First-principles data

Task: estimate the PET-OMat-S (machine-learned potential) result for VCo₃Se₄ (vanadium cobalt selenide) in P4̄3m, no. 215.
Answer: bulk modulus B0 33 GPa

Task: estimate the AM05 result for B₂C₂LiNa in Pmm2, no. 25.
Answer: bulk modulus B0 145 GPa

Q: What does PET-OMat-S (machine-learned potential) give for intermetallic FeNi₂W in P4/mmm, no. 123?
A: The bulk modulus B0 is 233 GPa.

Q: What does PET-MAD-S 1.6 (machine-learned potential) give for Ir3RhSn2 in Pmn21?
A: The bulk modulus B0 is 208 GPa.

Q: What does DFT-PBEsol give for Sc3CoIn2 in P4/mmm?
A: The bulk modulus B0 is 86 GPa.

Task: estimate the PET-OMat-S (machine-learned potential) result for Al₂STe in P4/mmm, no. 123.
Answer: bulk modulus B0 58 GPa

Q: What does DFT-PBEsol give for intermetallic Sc₆RuGa₂ in P6̄2m, no. 189?
A: The bulk modulus B0 is 79 GPa.

Q: What does DFT-r2SCAN give for CrHfN₄VZr in Pmm2, no. 25?
A: The bulk modulus B0 is 236 GPa.

Task: estimate the MEAM (force field) result for intermetallic Fe₆Mn₂Co in R3̄, no. 148.
Answer: bulk modulus B0 164 GPa

Task: estimate the MACE-MPA-0 (machine-learned potential) result for GaScO₃ (gallium scandium oxide) in R3c, no. 161.
Answer: bulk modulus B0 169 GPa

Q: What does PET-MAD-S 1.6 (machine-learned potential) give for RaI₄ (radium iodide) in P1̄, no. 2?
A: The bulk modulus B0 is 13 GPa.

Q: What does PET-MAD-S 1.6 (machine-learned potential) give for AgCuRb₂S₄Zn₂ in C2/m, no. 12?
A: The bulk modulus B0 is 24 GPa.